Simulation summary

According to r2SCAN, tetragonal YRhH [P4/mmm] has a mass per unit volume of 7.39 g/cc, an energy relative to competing phases of 42 meV per atom, a crystal binding energy relative to isolated atoms of 4.71 eV/atom and a total DOS at the Fermi energy of 0.39 per eV per atom.

At the HSE06 level, BePdS2 [P42/mmc] shows a calculated band gap Eg of 1.69 eV.

According to r2SCAN+rVV10, from the Fermi surface, tetragonal YCu2Ge2 [I4/mmm] has an average plasma frequency of 4.75 eV.

According to DD-RSH-CAM with spin-orbit coupling, rhombohedral CdZnGe2O6 [R3] has a calculated band gap Eg of 5.08 eV.